compound	space group	case	functional	remark	result
MgO	Fm-3m	interstitial O, net spin 1 μB at charge +1 and 0 μB at charge 0	DD-r2SCAN	such values missed their lab check	photon energy of vertical emission on electron capture at charge +1, if radiative 5.34 eV; vertical photoionization energy for electron emission from charge state 0 8.51 eV; vertical luminescence energy for valence-band hole capture, initial defect charge 0 0.12 eV; vertical optical transition energy for hole ionization at q = +1 3.28 eV
zinc-blende indium monophosphide	No. 216	Ag_{In} center, total magnetic moment 1 μB for q = -1 and 0 μB for q = -2	r2SCAN	such energies were too low in their lab check	photon energy of vertical emission on electron capture at charge -1, if radiative 0.40 eV; vertical photoionization energy for electron emission from charge state -2 0.59 eV; vertical luminescence energy for valence-band hole capture, initial defect charge -2 0.43 eV; vertical optical transition energy for hole ionization at q = -1 0.63 eV
monoclinic zirconium(IV) oxide	-	Sn_{Zr} center, total magnetic moment 1 μB for q = -1 and 0 μB for q = -2	DD-r2SCAN	one charge is never the lowest (negative U); the host also self-traps holes; such values missed their lab check	vertical luminescence energy for valence-band hole capture, initial defect charge -2 3.42 eV; vertical optical transition energy for hole ionization at q = -1 5.68 eV
quartz (silicon(IV) oxide)	No. 154	Hf_{Si}–F_{i} center, μ_tot(q = 0) = 1 μB, μ_tot(q = -1) = 0 μB, q = -1 in a metastable atomic configuration	HSE06	such energies were too low in their lab check	photon energy of vertical emission on electron capture at charge 0, if radiative 3.81 eV; vertical photoionization energy for electron emission from charge state -1 7.26 eV; vertical luminescence energy for valence-band hole capture, initial defect charge -1 0.57 eV; vertical optical transition energy for hole ionization at q = 0 4.01 eV